Simulation summary

Q: What does HSE06 (relaxed in HSE06) give for (O<sub>2</sub>)_i in a-InGaZnO<sub>4</sub> (E<sub>F</sub> = E<sub>CBM</sub>, with respect to O<sub>2</sub>(g), site bordering a void, geometry at charge 0: spin-triplet O<sub>2</sub>, both O atoms without metal bonds) (remark: a learned potential made the glass; not checked against measurements, and a related check on crystals missed; without dispersion; one site in one model)?
A: The E<sub>f</sub> (q = 0) is 0.24 eV.

Q: What does RPBE//rev-vdW-DF2 give for CH<sub>2</sub>C(O)CC(C)O on the (321) surface of molybdenum (remark: the same calculation in rev-vdW-DF2 missed its lab check)?
A: The ΔE<sub>f</sub> (vs. CH<sub>4</sub>(g), H<sub>2</sub>O(g), H<sub>2</sub>(g)) is 6.07 eV.

Task: estimate the RPBE//rev-vdW-DF2 result for CH<sub>3</sub>NC(CH<sub>3</sub>)NC on the (0001) surface of ruthenium (remark: the same calculation in rev-vdW-DF2 missed its lab check).
Answer: ΔE<sub>f</sub> (vs. CH<sub>4</sub>(g), NH<sub>3</sub>(g), H<sub>2</sub>(g)) 5.64 eV

Task: estimate the r2SCAN+rVV10//rev-vdW-DF2 result for CCHCHC(C)O on the (211) surface of rhodium (remark: the same calculation in rev-vdW-DF2 missed its lab check; the slab's lower magnetic state isn't used).
Answer: ΔE<sub>f</sub> (vs. CH<sub>4</sub>(g), H<sub>2</sub>O(g), H<sub>2</sub>(g)) 5.37 eV